Simulation summary

crystal  space group  system  theory  remark  formation energy with Fermi level in mid gap [eV]
tetragonal Hg$_{2}$GeSiAs$_{4}$  I$\bar{4}$  Si vacancy ($\mathrm{V_{Si}}$), at the defect's most favorable μ limit  r2SCAN+rVV10 with HSE06 band edges  -  1.04
β-LaS$_{2}$  -  O substituting for S ($\mathrm{O_{S}}$), 8d site (0.13, 0.57, 0.24), growth conditions most favorable to the defect  r2SCAN with HSE06 band edges  -  1.31
orthorhombic SrMgGe  Pnma  Mg self-interstitial ($\mathrm{Mg_{i}}$), at the defect's most favorable μ limit  r2SCAN with HSE06 band edges  further charges may be stable  2.61
2H-SiC  P6$_{3}$mc  Si vacancy ($\mathrm{V_{Si}}$), at the defect's most favorable μ limit  r2SCAN with HSE06 band edges  -  6.38
orthorhombic CaZnO$_{2}$  Pna2$_{1}$  La substituting for Ca ($\mathrm{La_{Ca}}$), at the defect's most favorable μ limit  r2SCAN with HSE06 band edges  -  -0.62
rocksalt SrTe  Fm$\bar{3}$m  I substituting for Te ($\mathrm{I_{Te}}$), at the defect's most favorable μ limit  r2SCAN+rVV10 with HSE06 band edges  -  -1.19
orthorhombic Ca$_{5}$Sn$_{2}$As$_{6}$  Pbam  Co substituting for Sn ($\mathrm{Co_{Sn}}$), at the defect's most favorable μ limit  r2SCAN+rVV10 with HSE06 band edges  -  0.67
triclinic K$_{3}$AlP$_{2}$  P$\bar{1}$  Ni substituting for Al ($\mathrm{Ni_{Al}}$), 2i site, fractional coordinates 0.35, 0.22, 0.57, growth regime where this defect forms most readily  r2SCAN+rVV10 with HSE06 band edges  further charges may be stable  0.97
xenotime YPO$_{4}$  I4$_{1}$/amd  Ca substituting for Y ($\mathrm{Ca_{Y}}$), at the defect's most favorable μ limit  r2SCAN with HSE06 band edges  further charges may be stable  -1.00
chalcopyrite ZnSnSb$_{2}$  -  Eu substituting for Zn ($\mathrm{Eu_{Zn}}$), at the defect's most favorable μ limit  r2SCAN+rVV10 with HSE06 band edges  -  1.95
hexagonal Ca$_{3}$SbBO$_{3}$  P6$_{3}$/mmc  O on the Sb site ($\mathrm{O_{Sb}}$), at the defect's most favorable μ limit  r2SCAN with HSE06 band edges  -  3.42
tetragonal K$_{2}$UO$_{4}$  I4/mmm  Sr substituting for K ($\mathrm{Sr_{K}}$), at the defect's most favorable μ limit  r2SCAN with HSE06 band edges  -  -0.47
trigonal SrSnTeO$_{6}$  P312  F substituting for O ($\mathrm{F_{O}}$), at the defect's most favorable μ limit  r2SCAN with HSE06 band edges  -  0.60
Rb2PtCl6  No. 225  S-for-Cl substitution (S_Cl), Δμ at the growth limit of lowest defect ΔHf  r2SCAN+rVV10 with HSE06 band edges  -  2.11
K3ErSi3O8(OH)2  Pnma  P on Si's site, site 8d at 0.1 0.6 0.91, in the growth that favours it most  r2SCAN with HSE06 band edges  -  0.69
Cu4Zr7S16  R3m  Al on Zr's site, site 3a at 0 0 0.81, in the growth that favours it most  r2SCAN with HSE06 band edges  further charges may be stable  1.05